First-principles data

Q: What does DFT (r2SCAN) give for Ba3Cu4Al4 (space group I-43m)?
A: The unscreened plasma energy of free electrons is 2.53 eV, the lowest plasmon is 10.34 eV, the plasmonic quality −ε1/ε2 at 633 nm is 0.28, the sunlight absorbed by an opaque piece is 41 %, the daylight through a 10 nm film is 31 % and the mean interband ε2 from 800 to 2500 nm is 39.

Task: estimate the r2SCAN+rVV10 result for Cs2TlSbBr6 (space group P21/c).
Answer: band centre from the valence band top (filled shells, Sb 5s) -8.41 eV, electrons per atom (filled shells, Sb 5p) 2.1, electrons per atom (filled shells, Br 4p) 5.5 and band centre from the valence band top (filled shells, Br 4p) -2.74 eV

Q: What does DFT (r2SCAN) give for Ca3Au7Sn4 (space group Imm2)?
A: The resistivity times mean free path along worst axis is 29.0 ×10⁻¹⁶ Ω m².

Task: estimate the DFT (r2SCAN) result for MgPt2Ag (space group I4/mmm).
Answer: reflectance (450 nm) 52 %, reflectance (550 nm) 56 %, reflectance (633 nm) 63 % and reflectance (650 nm) 64 %

Task: estimate the r2SCAN+rVV10 result for C16H17NO2S (space group P21).
Answer: mean Bader basin volume (C) 10.7 Å³, mean Bader basin volume (H) 6.5 Å³, mean Bader basin volume (O) 18.2 Å³, mean Bader basin volume (N) 13.7 Å³ and mean Bader basin volume (S) 5.8 Å³

Q: What does DFT (r2SCAN) give for Ba2MnNpS6 (space group C2/m)?
A: The quadrupole coupling size (Mn) is 3.02 MHz and the highest NQR line (Mn) is 0.823 MHz.

Q: What does DFT (r2SCAN) give for TbOsB2 (space group Pnma)?
A: The permittivity at 633 nm (ε1) is 9.1 and the permittivity at 633 nm (ε2) is 19.

Task: estimate the hybrid DFT (HSE06) result for 3R-LiTiS2 (space group R-3m).
Answer: computed least direct gap 1.81 eV

Task: estimate the DFT (r2SCAN) result for Sr2CeCu2Se5 (space group C2/m).
Answer: computed least direct gap 0.38 eV

Q: What does DFT (r2SCAN) give for Ca2Rh3Si (space group P63/mmc)?
A: The reflectance (450 nm) is 52 %, the reflectance (550 nm) is 58 %, the reflectance (633 nm) is 57 % and the reflectance (650 nm) is 57 %.

Task: estimate the DFT (r2SCAN) result for PtAg4 (space group C2/m).
Answer: elastic constant (C44) 44.2 GPa, elastic constant (C55) 39.5 GPa, elastic constant (C66) 26.0 GPa, elastic constant (C15) 8.6 GPa, elastic constant (C25) 13.2 GPa and elastic constant (C35) -17.5 GPa

Q: What does DFT (r2SCAN) give for Sr2Ga3Al (space group Fmmm)?
A: The interband ε2 (3 eV) is 16 and the interband ε2 (5 eV) is 6.0.

Q: What does DFT (r2SCAN) give for ScHfPSe (space group R3m)?
A: The shear modulus is 60.2 GPa, the Young's modulus is 152 GPa, the Poisson ratio is 0.26, the density is 7.16 g/cm³, the hydrostatic bulk modulus is 106 GPa and the universal anisotropy index is 0.31.

Task: estimate the DFT (r2SCAN) result for Pb3Bi2O8 (space group C2/m).
Answer: electrons per atom (filled shells, Pb 6s) 1.3, band centre from the valence band top (filled shells, Pb 6s) -6.82 eV, electrons per atom (filled shells, Pb 6p) 0.9, band centre from the valence band top (filled shells, Pb 6p) -3.54 eV, electrons per atom (filled shells, Bi 6s) 1.8 and band centre from the valence band top (filled shells, Bi 6s) -8.69 eV

Task: estimate the DFT (r2SCAN) result for Nb3Zn3N (space group Fd-3m).
Answer: nearest neighbours (Nb–N) 2.16 Å and nearest neighbours (Zn–Zn) 2.51 Å

Task: estimate the DFT (r2SCAN) result for SrAuAl6 (space group P4/mmm).
Answer: shear modulus 44.3 GPa, Young's modulus 111 GPa, Poisson ratio 0.26, density 4.54 g/cm³, hydrostatic bulk modulus 75.7 GPa and universal anisotropy index 0.45

Task: estimate the r2SCAN+rVV10 result for C3H5N5O3Zn (space group Cc).
Answer: distance to the next valence band 0.00 eV

Task: estimate the DFT (r2SCAN) result for Ba2Zn4Ga (space group P21/m).
Answer: interband ε2 (0.5 eV) 60, interband ε2 (0.75 eV) 41, interband ε2 (1 eV) 32, interband ε2 (1.25 eV) 28, interband ε2 (1.5 eV) 23 and interband ε2 (2 eV) 16

Task: estimate the DFT (r2SCAN) result for double perovskite Ba2MgMoO6.
Answer: elastic constant (C11) 218 GPa, elastic constant (C12) 92.7 GPa and elastic constant (C44) 98.0 GPa

Task: estimate the DFT (r2SCAN) result for CaNi2Ga2B (space group P4/mmm).
Answer: mean interband ε2 from 800 to 2500 nm 23

Task: estimate the r2SCAN+rVV10 result for MnPdTe6 (space group R-3).
Answer: nearest neighbours (Mn–Te) 2.64 Å and nearest neighbours (Pd–Te) 2.71 Å

Task: estimate the DFT (r2SCAN) result for Ni2Cu7Zn3 (space group I4/mmm).
Answer: reflectance (450 nm) 60 %, reflectance (550 nm) 67 %, reflectance (633 nm) 70 % and reflectance (650 nm) 71 %

Q: What does r2SCAN+U give for Rb3Li2NpCl9 (space group P-3m1)?
A: The mean Bader charge (Rb) is 0.89 e, the mean Bader charge (Li) is 0.91 e, the mean Bader charge (Np) is 2.33 e and the mean Bader charge (Cl) is -0.76 e.

Task: estimate the r2SCAN+rVV10 result for Mn2PtTe6 (space group P-31m).
Answer: elastic constant (C11) 89.2 GPa, elastic constant (C12) 28.6 GPa, elastic constant (C13) 25.0 GPa, elastic constant (C33) 37.9 GPa, elastic constant (C44) 14.2 GPa and elastic constant (C15) 8.2 GPa